First-principles data

At the LDA level, ordered WGe0.5Si1.5 in Cmmm shows a density of states within about 0.4 eV of the Fermi level of 0.164 states/eV per atom.
According to PBE, VTa5C6 in P-3m1 (cell parameters taken from ZrTa5C6) has a density of states within about 0.4 eV of the Fermi level of 0.386 states/eV per atom.